DFT results

Q: What does r2SCAN+U give for Sr2MnUO6 in P21/c?
A: The Sr root mean square displacement (1D RMSD) at 0 K is 0.042 Å, the Mn root mean square displacement (1D RMSD) at 0 K is 0.042 Å, the U root mean square displacement (1D RMSD) at 0 K is 0.026 Å and the O root mean square displacement (1D RMSD) at 0 K is 0.062 Å.

Task: estimate the r2SCAN+rVV10 result for K$_{2}$B$_{2}$Se$_{7}$ in C2/c, No. 15.
Answer: K root mean square displacement (1D RMSD) at 0 K 0.069 Å, B root mean square displacement (1D RMSD) at 0 K 0.061 Å and Se root mean square displacement (1D RMSD) at 0 K 0.048 Å

Q: What does r²SCAN give for ZnMn2S4 in Fd-3m?
A: The Zn root mean square displacement (1D RMSD) at 0 K is 0.047 Å, the Mn root mean square displacement (1D RMSD) at 0 K is 0.046 Å and the S root mean square displacement (1D RMSD) at 0 K is 0.054 Å.

Task: estimate the r²SCAN result for B$_{4}$C in Cm, No. 8.
Answer: B root mean square displacement (1D RMSD) at 0 K 0.050 Å and C root mean square displacement (1D RMSD) at 0 K 0.047 Å

Q: What does r²SCAN give for SmOF in R-3m?
A: The Sm root mean square displacement (1D RMSD) at 0 K is 0.030 Å, the O root mean square displacement (1D RMSD) at 0 K is 0.053 Å and the F root mean square displacement (1D RMSD) at 0 K is 0.059 Å.

Task: estimate the r2SCAN+rVV10 result for Sr$_{2}$ZnSbN in P2$_{1}$/m, No. 11.
Answer: Sr root mean square displacement (1D RMSD) at 0 K 0.043 Å, Zn root mean square displacement (1D RMSD) at 0 K 0.045 Å, Sb root mean square displacement (1D RMSD) at 0 K 0.039 Å and N root mean square displacement (1D RMSD) at 0 K 0.065 Å

Q: What does r²SCAN give for LuBi$_{2}$O$_{4}$Br in P4/mmm, No. 123?
A: The Lu root mean square displacement (1D RMSD) at 0 K is 0.032 Å, the Bi root mean square displacement (1D RMSD) at 0 K is 0.030 Å, the O root mean square displacement (1D RMSD) at 0 K is 0.056 Å and the Br root mean square displacement (1D RMSD) at 0 K is 0.051 Å.

Q: What does r2SCAN+rVV10 give for Te in R-3?
A: The Te root mean square displacement (1D RMSD) at 0 K is 0.044 Å.

Task: estimate the r²SCAN result for Hf$_{4}$C$_{3}$ in R$\bar{3}$m, No. 166.
Answer: Hf root mean square displacement (1D RMSD) at 0 K 0.026 Å and C root mean square displacement (1D RMSD) at 0 K 0.051 Å

Task: estimate the r2SCAN+rVV10 result for CoTaTe2 in P3m1.
Answer: Co root mean square displacement (1D RMSD) at 0 K 0.038 Å, Ta root mean square displacement (1D RMSD) at 0 K 0.029 Å and Te root mean square displacement (1D RMSD) at 0 K 0.035 Å

Task: estimate the r2SCAN+U result for perovskite ErFeO$_{3}$.
Answer: Er root mean square displacement (1D RMSD) at 0 K 0.031 Å, Fe root mean square displacement (1D RMSD) at 0 K 0.037 Å and O root mean square displacement (1D RMSD) at 0 K 0.054 Å

Task: estimate the r²SCAN result for monoclinic Li2Ba2US5 in No. 12.
Answer: Li root mean square displacement (1D RMSD) at 0 K 0.090 Å, Ba root mean square displacement (1D RMSD) at 0 K 0.041 Å, U root mean square displacement (1D RMSD) at 0 K 0.031 Å and S root mean square displacement (1D RMSD) at 0 K 0.055 Å

Task: estimate the r2SCAN+U result for BaFeF$_{5}$ in P2$_{1}$/c, No. 14.
Answer: Ba root mean square displacement (1D RMSD) at 0 K 0.039 Å, Fe root mean square displacement (1D RMSD) at 0 K 0.042 Å and F root mean square displacement (1D RMSD) at 0 K 0.068 Å

Q: What does r²SCAN give for barite-type KClO$_{4}$?
A: The K root mean square displacement (1D RMSD) at 0 K is 0.068 Å, the Cl root mean square displacement (1D RMSD) at 0 K is 0.052 Å and the O root mean square displacement (1D RMSD) at 0 K is 0.079 Å.

Q: What does r2SCAN+U give for layered Li2MnO3 in C2/m?
A: The Li root mean square displacement (1D RMSD) at 0 K is 0.085 Å, the Mn root mean square displacement (1D RMSD) at 0 K is 0.034 Å and the O root mean square displacement (1D RMSD) at 0 K is 0.051 Å.

Q: What does r²SCAN give for arsenopyrite-type RuSbTe in P21/c?
A: The Ru root mean square displacement (1D RMSD) at 0 K is 0.031 Å, the Sb root mean square displacement (1D RMSD) at 0 K is 0.033 Å and the Te root mean square displacement (1D RMSD) at 0 K is 0.031 Å.

Q: What does r²SCAN give for In$_{6}$AsO$_{12}$ in R$\bar{3}$, No. 148?
A: The In root mean square displacement (1D RMSD) at 0 K is 0.036 Å, the As root mean square displacement (1D RMSD) at 0 K is 0.035 Å and the O root mean square displacement (1D RMSD) at 0 K is 0.056 Å.

Q: What does r²SCAN give for CuPtRhS$_{4}$ in Imma, No. 74?
A: The Cu root mean square displacement (1D RMSD) at 0 K is 0.048 Å, the Pt root mean square displacement (1D RMSD) at 0 K is 0.027 Å, the Rh root mean square displacement (1D RMSD) at 0 K is 0.031 Å and the S root mean square displacement (1D RMSD) at 0 K is 0.044 Å.

Task: estimate the r2SCAN+rVV10 result for BaAuS$_{6}$ in P$\bar{1}$, No. 2.
Answer: Ba root mean square displacement (1D RMSD) at 0 K 0.046 Å, Au root mean square displacement (1D RMSD) at 0 K 0.036 Å and S root mean square displacement (1D RMSD) at 0 K 0.058 Å

Q: What does r²SCAN give for AgCuCdSiS$_{4}$ in I$\bar{4}$, No. 82?
A: The Ag root mean square displacement (1D RMSD) at 0 K is 0.053 Å, the Cu root mean square displacement (1D RMSD) at 0 K is 0.055 Å, the Cd root mean square displacement (1D RMSD) at 0 K is 0.047 Å, the Si root mean square displacement (1D RMSD) at 0 K is 0.048 Å and the S root mean square displacement (1D RMSD) at 0 K is 0.052 Å.

Task: estimate the r²SCAN result for wurtzite-derived Zn$_{3}$WN$_{4}$.
Answer: Zn root mean square displacement (1D RMSD) at 0 K 0.042 Å, W root mean square displacement (1D RMSD) at 0 K 0.026 Å and N root mean square displacement (1D RMSD) at 0 K 0.052 Å

Task: estimate the r²SCAN result for TaCrP in Pnma.
Answer: Ta root mean square displacement (1D RMSD) at 0 K 0.028 Å, Cr root mean square displacement (1D RMSD) at 0 K 0.036 Å and P root mean square displacement (1D RMSD) at 0 K 0.041 Å

Q: What does r2SCAN+U give for CoCrF$_{6}$ in P$\bar{1}$, No. 2?
A: The Co root mean square displacement (1D RMSD) at 0 K is 0.038 Å, the Cr root mean square displacement (1D RMSD) at 0 K is 0.038 Å and the F root mean square displacement (1D RMSD) at 0 K is 0.061 Å.

Task: estimate the r²SCAN result for K$_{2}$Zn$_{2}$Be$_{2}$Si$_{3}$O$_{11}$ in Imma, No. 74.
Answer: K root mean square displacement (1D RMSD) at 0 K 0.061 Å, Zn root mean square displacement (1D RMSD) at 0 K 0.043 Å, Be root mean square displacement (1D RMSD) at 0 K 0.060 Å, Si root mean square displacement (1D RMSD) at 0 K 0.041 Å and O root mean square displacement (1D RMSD) at 0 K 0.059 Å

Task: estimate the r²SCAN result for KCr3Se3 in P63/m.
Answer: K root mean square displacement (1D RMSD) at 0 K 0.070 Å, Cr root mean square displacement (1D RMSD) at 0 K 0.046 Å and Se root mean square displacement (1D RMSD) at 0 K 0.044 Å

Q: What does r2SCAN+rVV10 give for Mn$_{2}$VSe$_{6}$ in C2/m, No. 12?
A: The Mn root mean square displacement (1D RMSD) at 0 K is 0.044 Å, the V root mean square displacement (1D RMSD) at 0 K is 0.051 Å and the Se root mean square displacement (1D RMSD) at 0 K is 0.043 Å.

Q: What does r²SCAN give for HfTaO$_{3}$N in P2$_{1}$, No. 4?
A: The Hf root mean square displacement (1D RMSD) at 0 K is 0.026 Å, the Ta root mean square displacement (1D RMSD) at 0 K is 0.025 Å, the O root mean square displacement (1D RMSD) at 0 K is 0.052 Å and the N root mean square displacement (1D RMSD) at 0 K is 0.049 Å.

Q: What does r2SCAN+rVV10 give for Zn$_{3}$(AsO$_{4}$)$_{2}$·8H$_{2}$O in C2/m, No. 12?
A: The Zn root mean square displacement (1D RMSD) at 0 K is 0.044 Å, the H root mean square displacement (1D RMSD) at 0 K is 0.133 Å, the As root mean square displacement (1D RMSD) at 0 K is 0.036 Å and the O root mean square displacement (1D RMSD) at 0 K is 0.064 Å.

Q: What does r2SCAN+rVV10 give for Ba2CaTe3 in P-3m1?
A: The Ba root mean square displacement (1D RMSD) at 0 K is 0.041 Å, the Ca root mean square displacement (1D RMSD) at 0 K is 0.057 Å and the Te root mean square displacement (1D RMSD) at 0 K is 0.042 Å.

Q: What does r²SCAN give for Mg$_{8}$Rh$_{4}$B in Fd$\bar{3}$m, No. 227?
A: The Mg root mean square displacement (1D RMSD) at 0 K is 0.060 Å, the Rh root mean square displacement (1D RMSD) at 0 K is 0.040 Å and the B root mean square displacement (1D RMSD) at 0 K is 0.063 Å.

Task: estimate the r²SCAN result for SrCaIn4O8 in R3m.
Answer: Sr root mean square displacement (1D RMSD) at 0 K 0.040 Å, Ca root mean square displacement (1D RMSD) at 0 K 0.046 Å, In root mean square displacement (1D RMSD) at 0 K 0.035 Å and O root mean square displacement (1D RMSD) at 0 K 0.057 Å

Q: What does r²SCAN give for Cs$_{2}$NaVO$_{4}$ in P2$_{1}$/m, No. 11?
A: The Cs root mean square displacement (1D RMSD) at 0 K is 0.047 Å, the Na root mean square displacement (1D RMSD) at 0 K is 0.065 Å, the V root mean square displacement (1D RMSD) at 0 K is 0.042 Å and the O root mean square displacement (1D RMSD) at 0 K is 0.070 Å.